{"compound": "the aqueous cleavage of the Si-C bond of SiF3-CH2F (a cluster model of a low-k film, as made or after a plasma) by HF2⁻", "system": "3 further explicit waters, etchant at 1 mol/L, associative path", "method": "ωB97M-V/C-PCM//B3LYP-D4", "remark": "this method missed its lab check", "ΔG‡(25 °C, largest rise from reactants or any earlier minimum) [kJ mol⁻¹]": 96.7, "decadic logarithm of the Eyring–Polanyi rate per bond in s⁻¹ at 25 °C with etchant at 1 mol dm⁻³": -4.2}
{"compound": "the aqueous cleavage of the Si-F bond of Si(OH)3-F by OH⁻", "system": "6 further explicit waters, etchant at 1 mol/L, an alternative to the lowest path found, associative path", "method": "LC-ωPBE-D3(BJ)/SMD//B3LYP-D4", "remark": "this method missed its lab check", "ΔG‡(25 °C, largest rise from reactants or any earlier minimum) [kJ mol⁻¹]": 55.4}
{"compound": "the aqueous oxidation of the Si-Ge bond of Si(GeH3)3-GeH3 (a cluster model of SiGe) by peracetic acid with HF", "system": "3 further explicit waters, etchant at 1 mol/L, its parts already together, one-step oxidation", "method": "r2SCAN-D4/SMD//B3LYP-D4", "remark": "this method missed its lab check; ωB97M-V's barriers for Ge and SiGe are far above those from measured etch rates", "ΔG‡(25 °C, largest rise from reactants or any earlier minimum) [kJ mol⁻¹]": 94.9, "log10 of the pseudo-first-order Eyring rate constant per bond in s⁻¹ at 25 °C and 1 mol/L preassociated etchant": -3.8}
{"compound": "reaction in water of the H2F3⁻ anion with the silicon nitride model compound Si(OH)2F-NHSiH3 to break the Si–N bond", "system": "associative alternative to the lowest reaction path identified, at 1 M etchant with 3 more explicit waters", "method": "LC-ωPBE-D3(BJ)/SMD//B3LYP-D4", "remark": "this method missed its lab check; ωB97M-V's Si-N barriers are far below those from measured etch rates", "ΔG‡(25 °C, largest rise from reactants or any earlier minimum) [kJ mol⁻¹]": 50.0}
{"compound": "wet-etch step in which aqueous OH⁻ breaks the Si-H bond of SiGe (modeled as the cluster SiH(GeH3)F-H)", "system": "associative pathway, 3 additional explicit waters, etchant concentration 1 mol/L", "method": "PBE0-D3(BJ)/SMD//B3LYP-D4", "remark": "this method missed its lab check; rough, as its top isn't a saddle", "ΔG‡(25 °C, largest rise from reactants or any earlier minimum) [kJ mol⁻¹]": 35.1, "decadic logarithm of the Eyring–Polanyi rate per bond in s⁻¹ at 25 °C with etchant at 1 mol dm⁻³": 6.6}
{"compound": "the aqueous cleavage of the Y-O bond of Y(OH)2(H2O)-OSi(OH)3 (a cluster model of a silicate of Y) by H3PO4", "system": "3 further explicit waters, etchant at 1 mol/L, a path on which the metal first binds the new group", "method": "ωB97M-V/C-PCM//B3LYP-D4", "remark": "this method missed its lab check; the metal has fewer neighbors than in many solids, so may react far more easily than its film; the metal may hold too few waters; ωB97M-V's barriers on metals are below measured ones; forms with a further bridge, which can be much lower, were left out", "ΔG‡(25 °C, largest rise from reactants or any earlier minimum) [kJ mol⁻¹]": 41.1, "decadic logarithm of the Eyring–Polanyi rate per bond in s⁻¹ at 25 °C with etchant at 1 mol dm⁻³": 5.6}
{"compound": "reaction of HCl with Ti(OH)2F–OTi(OH)3 (model compound for TiO2) that cleaves the Ti–O linkage in aqueous solution", "system": "3 additional explicit water molecules, 1 M preassociated etchant, incoming ligand binds to the metal first", "method": "r2SCAN-D4/SMD//B3LYP-D4", "remark": "this method missed its lab check; a lower path may exist; the metal has fewer neighbors than in many solids, so may react far more easily than its film; the metal may hold too few waters; ωB97M-V's barriers on metals are below measured ones; forms with a further bridge, which can be much lower, were left out", "ΔG‡(25 °C, largest rise from reactants or any earlier minimum) [kJ mol⁻¹]": 45.9, "log10 of the pseudo-first-order Eyring rate constant per bond in s⁻¹ at 25 °C and 1 mol/L preassociated etchant": 4.8}
{"compound": "aqueous cleavage of the Hf-O bond of Hf(OH)3-OY(OH)2(H2O) (a cluster model of doped or mixed HfO2) by F⁻", "system": "with 3 extra explicit water molecules and 1 M etchant, route where the new group first attaches to the metal", "method": "LC-ωPBE-D3(BJ)/SMD//B3LYP-D4", "remark": "this method missed its lab check; the metal has fewer neighbors than in many solids, so may react far more easily than its film; the metal may hold too few waters; ωB97M-V's barriers on metals are below measured ones; forms with a further bridge, which can be much lower, were left out", "ΔG‡(25 °C, largest rise from reactants or any earlier minimum) [kJ mol⁻¹]": 50.4, "decadic logarithm of the Eyring–Polanyi rate per bond in s⁻¹ at 25 °C with etchant at 1 mol dm⁻³": 4.0}
{"compound": "aqueous cleavage of the Ti-N bond of Ti(NH2)3-NHTi(NH2)3 (a cluster model of a nitrogen-rich nitride of Ti) by HF2⁻", "system": "with 3 extra explicit water molecules and 1 M etchant, route where the new group first attaches to the metal", "method": "PBE0-D3(BJ)/SMD//B3LYP-D4", "remark": "this method missed its lab check; rough, as its top isn't a saddle; the metal has fewer neighbors than in many solids, so may react far more easily than its film; the metal may hold too few waters; ωB97M-V's barriers on metals are below measured ones; forms with a further bridge, which can be much lower, were left out", "maximum Gibbs energy rise from the reactants or any on- or off-path minimum to a later transition state at 25 °C [kJ mol⁻¹]": 39.1, "decadic logarithm of the Eyring–Polanyi rate per bond in s⁻¹ at 25 °C with etchant at 1 mol dm⁻³": 5.9}
{"compound": "wet-etch step in which aqueous HF2⁻ breaks the Ge-Si bond of the SiGe cluster model GeH2(SiH3)-SiH3", "system": "no additional explicit waters, 1 M etchant, associative alternative to the lowest path found", "method": "LC-ωPBE-D3(BJ)/SMD//B3LYP-D4", "remark": "this method missed its lab check; with so few waters the barrier may be far off; ωB97M-V's barriers for Ge and SiGe are far above those from measured etch rates", "ΔG‡(25 °C, largest rise from reactants or any earlier minimum) [kJ mol⁻¹]": 161.7}
{"compound": "the aqueous cleavage of the In-O bond of In(OH)2(H2O)-OZn(OH)(H2O)2 (a cluster model of an oxide of In, Ga, Zn or Sn, such as IGZO or ITO) by water", "system": "3 further explicit waters, in pure water, hydrolysis", "method": "ωB97M-V/SMD//B3LYP-D4", "remark": "this method missed its lab check; the metal has fewer neighbors than in many solids, so may react far more easily than its film; the metal may hold too few waters; ωB97M-V's barriers on metals are below measured ones; forms with a further bridge, which can be much lower, were left out", "ΔG‡(25 °C, largest rise from reactants or any earlier minimum) [kJ mol⁻¹]": 31.5, "log10 of the pseudo-first-order Eyring rate constant per bond in s⁻¹ at 25 °C in pure water": 7.3}
{"compound": "aqueous-phase breaking of the Si–O bond in SiF-O by HF at a corner of the triangular prism Si6O9, on the edge linking its two triangles, the remaining corners H-terminated, as a cluster model of SiO2", "system": "associative pathway, 3 additional explicit waters, etchant concentration 1 mol/L", "method": "PBE0-D3(BJ)/SMD//B3LYP-D4", "remark": "this method missed its lab check", "ΔG‡(25 °C, largest rise from reactants or any earlier minimum) [kJ mol⁻¹]": 56.0, "decadic logarithm of the Eyring–Polanyi rate per bond in s⁻¹ at 25 °C with etchant at 1 mol dm⁻³": 3.0}
{"compound": "cleavage of the Si-C bond of SiF3-CH2OH by water in aqueous solution, with SiF3-CH2OH as a cluster model of a low-k film as made or after a plasma", "system": "associative reaction in pure water with 3 more waters included explicitly", "method": "r2SCAN-D4/SMD//B3LYP-D4", "remark": "this method missed its lab check", "ΔG‡(25 °C, largest rise from reactants or any earlier minimum) [kJ mol⁻¹]": 111.7, "log10 of the pseudo-first-order Eyring rate constant per bond in s⁻¹ at 25 °C in pure water": -6.8}
{"compound": "Si-Si bond oxidation of SiH(OSiH3)2-SiH3 (cluster model of silicon's native oxide) by H2O2 with NH3 in aqueous solution", "system": "1 mol dm⁻³ preassociated etchant, 3 further water molecules treated explicitly, oxidation in more than one elementary step", "method": "ωB97M-V/C-PCM//B3LYP-D4", "remark": "this method missed its lab check; rough, as its top isn't a saddle", "ΔG‡(25 °C, largest rise from reactants or any earlier minimum) [kJ mol⁻¹]": 66.5, "log10 of the pseudo-first-order Eyring rate constant per bond in s⁻¹ at 25 °C and 1 mol/L preassociated etchant": 1.1}
{"compound": "solution-phase oxidation of the Ge-Ge linkage of Ge(OH)3-GeH3 (a molecular cluster representing germanium) by CH3C(O)OOH together with HF in water", "system": "1 mol dm⁻³ preassociated etchant, 3 further water molecules treated explicitly, oxidation in more than one elementary step", "method": "ωB97M-V/C-PCM//B3LYP-D4", "remark": "this method missed its lab check; ωB97M-V's barriers for Ge and SiGe are far above those from measured etch rates", "ΔG‡(25 °C, largest rise from reactants or any earlier minimum) [kJ mol⁻¹]": 92.5, "log10 of the pseudo-first-order Eyring rate constant per bond in s⁻¹ at 25 °C and 1 mol/L preassociated etchant": -3.4}
{"compound": "acid hydrolytic scission of the B–N bond in B(NH2)2–NHB(NH2)2 by H3O⁺ in water (boron nitride cluster model)", "system": "associative pathway, 3 additional explicit waters, etchant concentration 1 mol/L", "method": "r2SCAN-D4/SMD//B3LYP-D4", "remark": "this method missed its lab check; probably overstates the barrier, as another protonated group would leave first", "ΔG‡(25 °C, largest rise from reactants or any earlier minimum) [kJ mol⁻¹]": 46.6, "decadic logarithm of the Eyring–Polanyi rate per bond in s⁻¹ at 25 °C with etchant at 1 mol dm⁻³": 4.6}
{"compound": "wet-etch step in which OH⁻ cleaves the Si-O bond of Si(OSiH3)2(OH)-OH, a cluster representing SiO2, in aqueous solution", "system": "associative pathway, 3 additional explicit waters, etchant concentration 1 mol/L", "method": "LC-ωPBE-D3(BJ)/SMD//B3LYP-D4", "remark": "this method missed its lab check", "ΔG‡(25 °C, largest rise from reactants or any earlier minimum) [kJ mol⁻¹]": 59.3, "decadic logarithm of the Eyring–Polanyi rate per bond in s⁻¹ at 25 °C with etchant at 1 mol dm⁻³": 2.4}
{"compound": "aqueous cleavage of the Si-C bond of Si(OH)-CH2 at a corner of the cage Si4(CH2)6, whose other corners bear H (a cluster model of SiC) by water", "system": "cluster + 3 explicit waters, pure water medium, dissociative", "method": "ωB97M-V/C-PCM//B3LYP-D4", "remark": "this method missed its lab check", "ΔG‡(25 °C, largest rise from reactants or any earlier minimum) [kJ mol⁻¹]": 216.6, "log10 of the pseudo-first-order Eyring rate constant per bond in s⁻¹ at 25 °C in pure water": -25.2}
{"compound": "wet-etch step in which aqueous HF2⁻ breaks the Zr-O bond of the ZrO2 cluster model Zr(OH)3-OZr(OH)3", "system": "no further explicit waters, etchant at 1 mol/L, a path on which the metal first binds the new group", "method": "LC-ωPBE-D3(BJ)/SMD//B3LYP-D4", "remark": "this method missed its lab check; the metal has fewer neighbors than in many solids, so may react far more easily than its film; the metal may hold too few waters; with so few waters the barrier may be far off; ωB97M-V's barriers on metals are below measured ones; forms with a further bridge, which can be much lower, were left out", "ΔG‡(25 °C, largest rise from reactants or any earlier minimum) [kJ mol⁻¹]": 66.2, "decadic logarithm of the Eyring–Polanyi rate per bond in s⁻¹ at 25 °C with etchant at 1 mol dm⁻³": 1.2}
{"compound": "aqueous cleavage of the Zn-O bond of Zn(OH)(H2O)2-OIn(OH)2(H2O) (a cluster model of an oxide of In, Ga, Zn or Sn, such as IGZO or ITO) by water", "system": "hydrolysis pathway, in pure water, 3 extra water molecules treated explicitly", "method": "LC-ωPBE-D3(BJ)/SMD//B3LYP-D4", "remark": "this method missed its lab check; the metal has fewer neighbors than in many solids, so may react far more easily than its film; the metal may hold too few waters; ωB97M-V's barriers on metals are below measured ones; forms with a further bridge, which can be much lower, were left out", "ΔG‡(25 °C, largest rise from reactants or any earlier minimum) [kJ mol⁻¹]": 43.3, "log10 of the pseudo-first-order Eyring rate constant per bond in s⁻¹ at 25 °C in pure water": 5.2}
{"compound": "aqueous oxidation of the Ge-H bond of GeH2(GeH3)-H (a cluster model of germanium) by peracetic acid with HF", "system": "extra explicit H2O: 3, etchant: 1 M and preassociated, oxidation: single-step", "method": "ωB97M-V/C-PCM//B3LYP-D4", "remark": "this method missed its lab check; B3LYP-D4 and ωB97M-V disagree, so the saddle may be misplaced; probably too high, as this functional overestimates saddles with a long O-O bond; ωB97M-V's barriers for Ge and SiGe are far above those from measured etch rates", "ΔG‡(25 °C, largest rise from reactants or any earlier minimum) [kJ mol⁻¹]": 143.5, "log10 of the pseudo-first-order Eyring rate constant per bond in s⁻¹ at 25 °C and 1 mol/L preassociated etchant": -12.3}
{"compound": "reaction of HF with Y(OH)2(H2O)–OY(OH)2(H2O) (model compound for Y2O3) that cleaves the Y–O linkage in aqueous solution", "system": "with 3 extra explicit water molecules and 1 M etchant, route where the new group first attaches to the metal", "method": "PBE0-D3(BJ)/SMD//B3LYP-D4", "remark": "this method missed its lab check; the metal has fewer neighbors than in many solids, so may react far more easily than its film; the metal may hold too few waters; ωB97M-V's barriers on metals are below measured ones; forms with a further bridge, which can be much lower, were left out", "ΔG‡(25 °C, largest rise from reactants or any earlier minimum) [kJ mol⁻¹]": 33.3, "decadic logarithm of the Eyring–Polanyi rate per bond in s⁻¹ at 25 °C with etchant at 1 mol dm⁻³": 7.0}
{"compound": "Si(OH)3-NHSi(NH2)3 + HF reaction in water (Si–N bond breaking, silicon nitride cluster model)", "system": "associative pathway, 3 additional explicit waters, etchant concentration 1 mol/L", "method": "PBE0-D3(BJ)/SMD//B3LYP-D4", "remark": "this method missed its lab check; ωB97M-V's Si-N barriers are far below those from measured etch rates", "ΔG‡(25 °C, largest rise from reactants or any earlier minimum) [kJ mol⁻¹]": 56.9, "decadic logarithm of the Eyring–Polanyi rate per bond in s⁻¹ at 25 °C with etchant at 1 mol dm⁻³": 2.8}
{"compound": "the aqueous cleavage of the Si-Si bond of SiH2(OH)-SiH3 (a cluster model of silicon) by NH2O⁻", "system": "3 further explicit waters, etchant at 1 mol/L, associative path", "method": "PBE0-D3(BJ)/SMD//B3LYP-D4", "remark": "this method missed its lab check", "ΔG‡(25 °C, largest rise from reactants or any earlier minimum) [kJ mol⁻¹]": 39.7, "decadic logarithm of the Eyring–Polanyi rate per bond in s⁻¹ at 25 °C with etchant at 1 mol dm⁻³": 5.8}